Compound  Symmetry  Theory  Remark  Result
SeF  No. 1  r2SCAN+rVV10  -  effective mass of holes at 18° to the b-axis 1.6 mₑ; effective mass of holes at 21° to the bc-plane normal 1.7 mₑ; hole effective mass at 2° from the c* axis 46 mₑ
BaBi₂Mo₄O₁₆  No. 15  r²SCAN  -  theoretical minimum direct band gap 3.26 eV; theoretical band gap including spin-orbit coupling 3.01 eV
Pd₅GaP  No. 123  r²SCAN  -  mean Bader charge on palladium atoms -0.14 e; mean Bader charge on gallium atoms 0.68 e; mean Bader charge on phosphorus atoms 0.04 e
C₁₅H₂₀O₃  No. 4  r2SCAN+rVV10  -  average volume per atom 8.5 A^3/atom
SrAs  No. 71  r2SCAN+rVV10  -  average Bader volume per Sr atom 21.6 Å3; average Bader volume per As atom 43.0 Å3
MnRh₅  No. 65  r²SCAN  metallic, and in good metals electrons carry most of the heat  B/G 1.75; longitudinal wave velocity 5.95 km/s; transverse elastic wave velocity v_t 3.39 km/s; average sound velocity 3.77 km/s; Debye temperature T_D 468 K; amorphous limit of the lattice thermal conductivity 1.2 W/mK
FeNi₃Ge  No. 15  r²SCAN  -  average Bader volume per Fe atom 10.3 Å3; average Bader volume per Ni atom 11.1 Å3; average Bader volume per Ge atom 13.2 Å3
TiTaNbMo  Imm2  r²SCAN  -  EFG V_zz (Mo) 6.27 ×10²¹ V/m²; molybdenum electric field gradient (EFG) asymmetry parameter 0.15; Mo quadrupolar coupling magnitude 3.34 MHz; highest NQR transition frequency for Mo 0.996 MHz
C₁₃H₂₀O₃  No. 2  HSE  -  theoretical energy band gap 5.11 eV
Mn₂(TeO₃)Br₂  No. 11  r2SCAN+U+rVV10  -  energy above the convex hull 11 meV per atom; mass density 4.94 g/cm3; ΔE_f with SOC -1.434 eV atom⁻¹
Co₅Rh  No. 65  r²SCAN  -  Co 3d PDOS at E_F (states/eV/Co atom) 0.65; Rh 4d PDOS at E_F (states/eV/Rh atom) 0.65
MgTiSn(PO₄)₃  No. 161  r2SCAN+U  -  EFG V_zz (Mg) -0.85 ×10²¹ V/m²; magnesium electric field gradient (EFG) asymmetry parameter 0.00; Mg quadrupolar coupling magnitude 4.09 MHz; highest NQR transition frequency for Mg 1.23 MHz; EFG V_zz (Ti) -9.21 ×10²¹ V/m²; titanium electric field gradient (EFG) asymmetry parameter 0.00
Th₂CCl₃  No. 12  r2SCAN+rVV10 shifted to the HSE06 gap  -  theoretical absorption onset relative to the band gap 0.28 eV; direct optical absorption onset E_onset at 10 μm⁻¹ 1.68 eV; ideal solar cell efficiency for a 0.5 μm thick absorber with direct absorption only 19.0 %
Mg₅HfIn₆  No. 71  r²SCAN  -  R at λ = 450 nm 69 %; R at λ = 550 nm 69 %; R at λ = 633 nm 70 %; R at λ = 650 nm 70 %
Fr₃O₄At  No. 44  HSE  -  theoretical energy band gap 3.01 eV
InSbO₄  No. 109  r²SCAN  -  number of 5s electrons per indium atom in filled states 0.5; In 5s-band center vs. VBM (occupied states) -5.15 eV; number of 5p electrons per indium atom in filled states 0.7; In 5p-band center vs. VBM (occupied states) -3.33 eV; number of 5s electrons per antimony atom in filled states 0.7; Sb 5s-band center vs. VBM (occupied states) -8.25 eV